Computed values

| crystal | space group | method | result |
|---|---|---|---|
| Rb₃Tl₃CdBr₈ | #166 | r2SCAN+rVV10 | average QTAIM charge of Rb 0.84 e; average QTAIM charge of Tl 0.68 e; average QTAIM charge of Cd 1.10 e; average QTAIM charge of Br -0.71 e |
| ScMoSi | #62 | DFT-r2SCAN | average QTAIM charge of Sc 1.51 e; average QTAIM charge of Mo -0.19 e; average QTAIM charge of Si -1.31 e |
| bcc Al | - | DFT-r2SCAN | average QTAIM charge of Al 0.00 e |
| CePdGeH | #129 | DFT-r2SCAN | average QTAIM charge of Ce 1.61 e; average QTAIM charge of Pd -0.57 e; average QTAIM charge of Ge -0.37 e; average QTAIM charge of H -0.67 e |
| Na₃Sr₃Bi₂P | #189 | r2SCAN+rVV10 | average QTAIM charge of Na 0.77 e; average QTAIM charge of Sr 1.36 e; average QTAIM charge of Bi -2.10 e; average QTAIM charge of P -2.20 e |
| Pu₇O₁₂ | #148 | r2SCAN+U | average QTAIM charge of Pu 2.27 e; average QTAIM charge of O -1.32 e |
| Sc₂CoIn | #123 | DFT-r2SCAN | average QTAIM charge of Sc 1.41 e; average QTAIM charge of Co -1.63 e; average QTAIM charge of In -1.18 e |
| SrPtRhO₆ | #149 | DFT-r2SCAN | average QTAIM charge of Sr 1.71 e; average QTAIM charge of Pt 1.81 e; average QTAIM charge of Rh 1.85 e; average QTAIM charge of O -0.90 e |